First-principles data

compound, case, method, remark, Si-H distance in the transition state (breaking bond) [Å], magnitude of the transition state's imaginary frequency (rigid slab) [cm-1], net Bader charge on the adsorbate in the transition state [e], zero-point correction to the forward barrier [eV]
"SiH2I2* → SiHI2* + H* over RuSi(110) in the CsCl structure type, Ru/Si-terminated, carrying 3.1 PF3/nm²", A = 0.97 nm², rev-vdW-DF2, -, 2.11, 271, 0.13, -0.04
reaction Si2H6* → SiH3SiH2* + H* on Si-terminated PtSi(011) (axes b < a < c) precovered with 4.4 PF3 per nm², A = 1.58 nm², rev-vdW-DF2, "the layer has a lower arrangement that the search missed; the barrier may be too high, as the path starts above the reactants' lowest state; counts from the reactant's rearranged layer; the top may be too high, as its layer is in a higher form than the reactant's; the search may have missed a lower arrangement of the layer", 1.75, 279, -0.19, -0.06
the reaction SiH2I2* → SiHI2* + H* on Si-terminated C54-TiSi2(111) precovered with 15.4 F per nm², 1.36 nm² cell, rev-vdW-DF2, "the layer has a lower arrangement that the search missed; the surface itself rearranges; counts from the reactant's rearranged layer; the top may be too high, as its layer is in a higher form than the reactant's; may include a further rebuilding of the surface", 2.87, 479, -0.14, -0.09
cleavage of SiH3N(CH3)2* into SiH2N(CH3)2* + H* on a NbSi2(10-12) slab terminated by Si and pre-covered by 3.9 CH3O per nm², A = 1.53 nm², rev-vdW-DF2, "the layer rearranges into a higher form than its reference, and a lower one may exist", 1.99, 239, -0.75, -0.05